DFT results

According to r2SCAN+rVV10, C13H9CuN3O3S2 (space group P-1) has an on-site magnetic moment m_Cu of 0.65 Bohr magnetons.

At the DFT-r2SCAN level, Sc2NiAl4Si2 (space group I4/mmm) shows an average atomic basin volume of scandium from Bader analysis of 12.0 Å^3, an average atomic basin volume of nickel from Bader analysis of 30.5 Å^3, an average atomic basin volume of aluminum from Bader analysis of 8.1 Å^3 and an average atomic basin volume of silicon from Bader analysis of 30.6 Å^3.

At the r2SCAN+U level, K2MoF5 (space group C2/c) shows a m_e* (DOS) of 1.2 m_e, a 300 K effective density of conduction-band states N_C of 3.4e+19 per cm³, a separation between the lowest conduction band and the next one of the same spin of 0.13 eV, an effective hole mass for density of states calculations of 23 m_e, a valence band effective density of states N_v at 300 K of 2.8e+21 per cm³ and a ΔE to next VB (same spin) of 0.27 eV.

At the r2SCAN + spin-orbit coupling level, CrNi12Ga3 (space group P4/mmm) shows a magnetic anisotropy constant K of -0.13 MJ/m³, a magnetocrystalline energy of -0.14 meV per magnetic atom and a spin magnetization of 0.05 T.

According to r2SCAN+U, Mg30ZnCoO32 (space group P4/mmm) has a Co NQCC (absolute value) of 108 MHz and a highest-frequency Co NQR line of 23.2 MHz.

At the DFT-r2SCAN level, Sc6Ni2Pt (space group Immm) shows a colour parameter L* of 79, a CIE a* of 1, a b* (CIELAB color) of 6 and a C*_ab of 6.

At the r2SCAN+rVV10 level, Sr2NiCuSb2 (space group P-6m2) shows a DOS at the Fermi level of 0.48 per eV per atom.

At the r2SCAN+rVV10 level, La5Sb4S (space group I4/m) shows a R at λ = 450 nm of 36 %, a R at λ = 550 nm of 35 %, a R at λ = 633 nm of 34 % and a R at λ = 650 nm of 34 %.